{"compound": "BeV2O6", "space_group": "C222", "method": "PBE, of the electrons alone", "RI": 2.137, "double refraction": 0.304}